{"formula": "free-standing (100) slab of nonpolar orthorhombic (Pbcn) ZrO2 with 2 cation layers", "case": "indexing cell: 5.0 × 5.6 × 5.2 Å, adsorbates: none", "xc": "one-shot HSE06 on r²SCAN+rVV10 orbitals and geometries", "remark": "not checked against measurements; the Pbcn crystal isn't quite a minimum; the film left that phase as it relaxed, and what it became depends on the search", "surface excess energy per unit area relative to the parent crystal, averaged over both sides [J/m2]": 1.100, "relative energy ΔE referenced to monoclinic P21/c bulk [meV per cation]": 1107.4}
{"formula": "a free-standing (001) film of 6 cation layers cut from tetragonal (P42/nmc) HfO2", "case": "indexed on a 3.6 × 3.6 × 5.2 Å cell, with 1 HCl taken up on each face per 25 Å² cell", "xc": "r²SCAN+rVV10", "remark": "not checked against measurements; the film left that phase as it relaxed, and what it became depends on the search", "surface excess energy per unit area relative to the parent crystal and gaseous HCl at 0 K, averaged over both sides [J/m2]": 0.389, "relative energy (references: bulk monoclinic P21/c and free HCl, 0 K) [meV per cation]": 230.7, "E_ads per HCl on the clean slab (negative if exothermic) [eV]": -2.198}